CsRbCoO3 (Ama2); r²SCAN+U; mean atomic volume 21.1 Å³ per atom
NaMnTiI7 (Cmc2_1); GGA-PBE; mean atomic volume 61.2 Å³ per atom
BaMgSiSe4 (Ama2); GGA-PBE; mean atomic volume 29.9 Å³ per atom
GdC4 (P2_1/c); r²SCAN; mean atomic volume 11.7 Å³ per atom
Ba4Al10Sn13 (I-43m); r²SCAN+rVV10; mean atomic volume 29.0 Å³ per atom
Cr2VWO8 (Immm); PBE+U; mean atomic volume 10.6 Å³ per atom
KNaCaBr4 (Imma); r²SCAN; mean atomic volume 36.5 Å³ per atom
RbBiSe2 (R-3m); r²SCAN+rVV10; mean atomic volume 31.6 Å³ per atom
Cs2PbI2Cl2 (I4/mmm); r²SCAN+rVV10; mean atomic volume 42.9 Å³ per atom
CsMnCr(CN)6 (F-43m); r²SCAN; mean atomic volume 21.0 Å³ per atom
CaNiGe (Pnma); r²SCAN; mean atomic volume 17.8 Å³ per atom
Co2NbMoO8 (P1); r²SCAN; mean atomic volume 12.1 Å³ per atom